Simulation summary

At the harmonic transition-state theory on r2SCAN+rVV10//rev-vdW-DF2 level, the breakup of surface-bound HCOOH into adsorbed HCO and OH fragments on the (10-15) face of ruthenium already carrying 8.9 CO per square nanometer (1.35 nm² cell) (remark: the same calculation in rev-vdW-DF2 missed its lab check on clean surfaces' barriers; the layer rearranges into a higher form than its reference, and a lower one may exist; the barrier may be too high, as the path starts above the reactants' lowest state; the search may have missed a lower arrangement of the layer) shows a log10 of the forward rate coefficient in s⁻¹ at 200 °C of 1.6, a log10 of the forward rate coefficient in s⁻¹ at 300 °C of 3.4, a log10 of the forward rate coefficient in s⁻¹ at 400 °C of 4.7 and a log10 of the backward rate constant in site⁻¹ s⁻¹ at 300 °C and unit coverages of -1.4. At the harmonic transition-state theory on RPBE//rev-vdW-DF2 level, MoBr₄* → MoBr₃* + Br* on Mo(110) already carrying 10.7 × 10¹⁴ NH/cm² (1.12 nm² cell) (remark: an adsorbed state may be short-lived; may be too fast, as any rise to the separated fragments isn't counted) shows a log10 of the forward rate coefficient in s⁻¹ at 200 °C of 12.2, a log10 of the forward rate coefficient in s⁻¹ at 300 °C of 12.2 and a log10 of the forward rate coefficient in s⁻¹ at 400 °C of 12.2. At the harmonic transition-state theory on rev-vdW-DF2 level, the surface step Rh(acac)3* → Rh(acac)2* + acac* on a slab of Rh(111) carrying 0.6 preadsorbed acetylacetonate per nm² (1.57 nm² cell, acac: acetylacetonate) (remark: this method missed its lab check on clean surfaces' barriers; an earlier saddle may be higher; may be too fast, as any rise to the separated fragments isn't counted) shows a log10 of the forward rate coefficient in s⁻¹ at 200 °C of -2.3, a log10 of the forward rate coefficient in s⁻¹ at 300 °C of 0.5 and a log10 of the forward rate coefficient in s⁻¹ at 400 °C of 2.5. According to harmonic transition-state theory on rev-vdW-DF2, Ir(COD)(Cp)(ads) → Ir(cyclo[CH₂CH₂CHCHCH₂CHCHCH])(Cp)(ads) + H(ads) on Ir(100) (cod: 1,5-cyclooctadiene) (remark: this method missed its lab check on barriers) has a log10 of the forward rate coefficient in s⁻¹ at 200 °C of 6.3, a log10 of the forward rate coefficient in s⁻¹ at 300 °C of 7.4, a log10 of the forward rate coefficient in s⁻¹ at 400 °C of 8.2 and a log10 γ at 300 °C, γ = reaction probability per gas-surface collision of 0.0.